DFT results

Calculations on Pb₃S₂Te (P3̄m1, no. 164) (P3m1-ordered, unlike-pair fraction 33%) with HSE06 yield a cell volume per atom of 29.0 Å³/atom.
Calculations on C4H6N2Te3 (P21/c) with LDA (remark: doubtful: it includes the strain energy of another functional's geometry) yield a formation energy per atom of 0.19 eV atom⁻¹.
With PBEsol, we obtain for CrFe₃Te₄ (P4̄3m, no. 215) ((001) in-plane biaxial strain of -3%, no out-of-plane cell relaxation) a magnetic moment per atom of 0.81 μB/atom.
With PET-OMAD-S (machine-learned potential), we obtain for ordered Sr₀.₅Ca₀.₅N₂ (C2, no. 5) a bulk modulus K of 67 GPa.
Calculations on CuAgGa₂S₃Te (Cm, no. 8) with MACE-MPA-0+D3(BJ) (machine-learned potential) (remark: without LO-TO splitting) yield a highest Γ-point phonon frequency of 313 1/cm.
With r2SCAN, we obtain for 4H-GeC (P6₃mc, no. 186) (-3% uniaxial strain parallel to [0001]) a cell volume per atom of 11.6 Å³/atom.
With PBEsol, we obtain for ordered LaCd₀.₅Zn₀.₅PO (P4̄m2, no. 115) (in the La₂CdZnAs₂O₂ lattice) a mean nearest-neighbour (NN) spacing of 2.493 Å and a mean distance between the phosphorus site and the 4 closest atoms of 2.602 Å.
Calculations on TaIr₃Al₂ (P4/mmm, no. 123) with PET-MAD-S 1.6 (machine-learned potential) yield a lowest optical phonon frequency at Γ (imaginary shown as negative) of 80.45 1/cm.